Simulation summary

Crystal & Symmetry & System & Method & Remark & Result \\
\hline
zinc-blende InN & - & -2% uniaxial strain along [111] & DFT (LDA) & - & strain energy E$_{s}$ 3.983 meV per atom; axial stress under uniaxial loading (tensile positive) -4.091 GPa \\
Ti$_{3}$VSi$_{4}$ & Pmmm & +2.4% uniaxial strain along [100] & DFT-PBEsol & doubtful & strain energy E$_{s}$ 3.579 meV per atom \\
NaLaTi$_{2}$O$_{6}$ & I$\bar{4}$2m & +2.4% biaxial strain in the (100) plane, other dimensions held & DFT-PBE & - & strain energy E$_{s}$ 15.69 meV per atom; avg. in-plane stress (+ = tension) 8.830 GPa \\
InGaAlSb$_{3}$ & Imm2 & -0.5% uniaxial strain along [001] & PBE+D3 & - & strain energy E$_{s}$ 0.122 meV per atom; axial stress under uniaxial loading (tensile positive) -0.237 GPa \\
BaHfNi4Al6 & P6/mmm & +1.2% biaxial strain in the (0001) plane & SevenNet-0 (machine-learned potential) & - & strain energy E$_{s}$ 2.742 meV per atom; avg. in-plane stress (+ = tension) 2.165 GPa \\
K6Si2O7 & P21/c & +3% biaxial strain in the (100) plane & CHGNet 0.3.0+D3(BJ) (machine-learned potential) & - & strain energy E$_{s}$ 6.271 meV per atom; avg. in-plane stress (+ = tension) 1.933 GPa \\
Ca$_{3}$AsSb & Pmm2 & +2% biaxial strain in the (001) plane, other dimensions held & DFT-PBE & - & strain energy E$_{s}$ 6.150 meV per atom; avg. in-plane stress (+ = tension) 1.339 GPa \\
Zr$_{2}$CN & P4/mmm & +2.25% uniaxial strain along [100], other dimensions held & DFT (LDA) & doubtful: it includes the strain energy of another functional's geometry & strain energy E$_{s}$ 16.22 meV per atom \\
InAlPSb & R3m & +2% biaxial strain in the (0001) plane, other dimensions held & r2SCAN+D3(BJ) & - & strain energy E$_{s}$ 9.781 meV per atom; avg. in-plane stress (+ = tension) 2.821 GPa \\
Sb$_{2}$S$_{3}$ & R$\bar{3}$m & -2.4% biaxial strain in the (0001) plane & PBE+D3(BJ) & - & strain energy E$_{s}$ 9.730 meV per atom; avg. in-plane stress (+ = tension) -2.806 GPa \\
Pt$_{7}$Ni & P2/m & -1% biaxial strain in the (001) plane & MACE-MPA-0 (machine-learned potential) & - & strain energy E$_{s}$ 3.427 meV per atom; avg. in-plane stress (+ = tension) -3.717 GPa \\
RuNiCu2 & Cm & +2% biaxial strain in the (100) plane & PET-OMat-S (machine-learned potential) & - & strain energy E$_{s}$ 9.631 meV per atom; avg. in-plane stress (+ = tension) 5.855 GPa \\
Sc4InN5 & R-3m & -1.6% biaxial strain in the (0001) plane & DFT-PBEsol & - & strain energy E$_{s}$ 9.021 meV per atom; avg. in-plane stress (+ = tension) -8.040 GPa \\
Ag$_{7}$In$_{3}$ & P3m1 & +1.6% uniaxial strain along [0001], other dimensions held & DFT-PBE & doubtful: the k-mesh, or the interpolation on it, may be too coarse & strain energy E$_{s}$ 1.392 meV per atom; axial stress under uniaxial loading (tensile positive) 1.199 GPa \\
Hf$_{2}$ZrS$_{6}$ & C2/m & -4.5% biaxial strain in the (001) plane & PBE+D3(BJ) & - & strain energy E$_{s}$ 31.50 meV per atom; avg. in-plane stress (+ = tension) -5.559 GPa \\
monoclinic ordered Sn0.5Ge0.5Se0.25S0.25Te0.5 & No. 6 & -3% biaxial strain in the (001) plane & DFT (LDA) & doubtful & strain energy E$_{s}$ 11.92 meV per atom \\
CsTlP$_{2}$S$_{6}$ & Imm2 & -1.2% biaxial strain in the (100) plane & DFT-PBEsol & - & strain energy E$_{s}$ 0.932 meV per atom; avg. in-plane stress (+ = tension) -0.404 GPa \\
Mg$_{2}$InGa$_{3}$O$_{8}$ & R$\bar{3}$m & -0.8% biaxial strain in the (0001) plane & MACE-MPA-0 (machine-learned potential) & - & strain energy E$_{s}$ 1.444 meV per atom; avg. in-plane stress (+ = tension) -2.572 GPa \\
rock-salt KF & - & +1% uniaxial strain along [001] & revPBE+D3(BJ) & - & strain energy E$_{s}$ 0.353 meV per atom; axial stress under uniaxial loading (tensile positive) 0.608 GPa \\
Ca3Ag3PAs2 & P-6 & +2.4% biaxial strain in the (0001) plane, other dimensions held & MACE-MPA-0 (machine-learned potential) & - & strain energy E$_{s}$ 10.59 meV per atom; avg. in-plane stress (+ = tension) 3.098 GPa \\
Co9Ag2Cu & Pm & +3% shear strain between [100] and [010] & EAM (force field) & - & strain energy E$_{s}$ 1.992 meV per atom; σ$_{shear}$ 1.720 GPa \\
SrPbTi$_{2}$O$_{6}$ & I4mm & -1.5% uniaxial strain along [001] & MACE-MPA-0 (machine-learned potential) & - & strain energy E$_{s}$ 0.564 meV per atom; axial stress under uniaxial loading (tensile positive) -1.043 GPa \\
RuCo$_{2}$NiSi$_{8}$ & C2/m & -1% biaxial strain in the (010) plane & GFN1-xTB (tight binding) & - & strain energy E$_{s}$ 1.393 meV per atom; avg. in-plane stress (+ = tension) -1.687 GPa \\
WMoS4 & - & sheet, -1% uniaxial strain along a shortest lattice vector & Stillinger-Weber (force field) & - & strain energy E$_{s}$ 0.983 meV per atom; 2D uniaxial stress σ (positive in tension) -1.124 N/m \\